Calculated properties

At the rev-vdW-DF2 level, a two-dimensional (2D) nanosheet of BrHIY in R3m, no. 160 (2L) (remark: doubtful) shows an IP of 6.43 eV.

At the LDA level, a sheet of Ge2ZrF8 in C2/m (3 layers) shows an IP of 7.31 eV.

At the LDA level, a (001)-oriented surface of CuMgP in P4/nmm, no. 129 (6.1 Å thick) shows an IP of 3.39 eV.

At the HSE06 level, the (11-20) surface of CdHg2ZnS4 in P3m1 (4.0 Å film) shows an IP of 6.36 eV.

According to PBEsol+D3, a (010)-oriented surface of BiLaO2Se in P2_1/m, no. 11 (4.1 Å thick) has an IP of 4.61 eV.

According to r²SCAN, a two-dimensional (2D) nanosheet of As2O3 (arsenious oxide) has an IP of 6.33 eV.

According to mBEEF, a (010)-oriented surface of Li3TaO4 (trilithium tantalate) in C2/m, no. 12 (7.6 Å thick) has an IP of 7.27 eV.

According to r2SCAN+D3(BJ)-ATM, a two-dimensional (2D) nanosheet of PtS8Se2Sn4 in Cm, no. 8 (2L) (remark: doubtful: the reference from which the result counts may be unsound) has an IP of 6.44 eV.